{"formula": "ordered Ga0.25Al0.75N", "sg": "No. 6", "case": "under +2.4% shear between [100] and [010]", "xc": "PET-MAD-S 1.6+D3(BJ) (machine-learned potential)", "strain energy per atom [meV atom⁻¹]": 2.112, "shearing stress (τ) [GPa]": 2.661}
{"formula": "ordered PdGe0.5Si0.5", "sg": "No. 4", "case": "(001) biaxial strain, ε = -1.2%", "xc": "PET-OMat-S (machine-learned potential)", "strain energy per atom [meV atom⁻¹]": 0.558, "mean in-plane normal stress in the tension-positive convention [GPa]": -0.251}
{"formula": "Fe7CuC2", "sg": "No. 123", "case": "(001) biaxial strain, ε = -1.5%", "xc": "GGA-PBEsol", "remark": "doubtful: it includes the strain energy of another functional's geometry", "strain energy per atom [meV atom⁻¹]": 21.68}
{"formula": "indium nitride", "case": "(0001) biaxial strain, ε = -1.2%", "xc": "GGA-PBE", "strain energy per atom [meV atom⁻¹]": 3.641, "mean in-plane normal stress in the tension-positive convention [GPa]": -2.962}
{"formula": "TaNbN2", "sg": "C2", "case": "+1% biaxial strain in the (010) plane", "xc": "PET-MAD-S 1.6 (machine-learned potential)", "strain energy per atom [meV atom⁻¹]": 3.689, "mean in-plane normal stress in the tension-positive convention [GPa]": 5.141}
{"formula": "In3GaSe3S", "sg": "P3m1", "case": "+2% biaxial strain in the (0001) plane", "xc": "PET-MAD-S 1.6+D3(BJ) (machine-learned potential)", "strain energy per atom [meV atom⁻¹]": 6.115, "mean in-plane normal stress in the tension-positive convention [GPa]": 1.728}
{"formula": "Ta5W2C7", "sg": "R-3m", "case": "-1% uniaxial strain along [1-100]", "xc": "PET-OMat-S (machine-learned potential)", "strain energy per atom [meV atom⁻¹]": 1.225, "longitudinal stress in uniaxial tension (+) or compression (−) [GPa]": -3.791}
{"formula": "CdZn2S3", "sg": "P3m1", "case": "-3% uniaxial strain along [11-20]", "xc": "CHGNet 0.3.0 (machine-learned potential)", "strain energy per atom [meV atom⁻¹]": 2.880, "longitudinal stress in uniaxial tension (+) or compression (−) [GPa]": -1.384}